Hf2Zr2AuCu (C2/m, no. 12), -4.5% (010) biaxial strain
functional: DFT (LDA)
calculated band gap: 0.00 eV

Zr4TiN5 (C2/m, no. 12), +3% (001) biaxial strain
functional: DFT (PBE)
longest center-to-vertex distance in the Ti coordination polyhedron: 2.287 angstrom
out-of-plane strain ε⊥ for the (001) orientation: -1.778 %

Ag2YPS4 (C2/m), on the lattice of Ag2BiPS4
functional: DFT (PBEsol)
remark: doubtful: the gap is so narrow that the bands may be crossed or inverted
calculated direct band gap: 0.467 eV

Li3NbS4 (P-43m), +2.25% biaxial strain in the (001) plane
functional: DFT (r2SCAN)
frequency of the lowest Γ-point optical mode (negative values denote imaginary frequencies): 95.21 cm⁻¹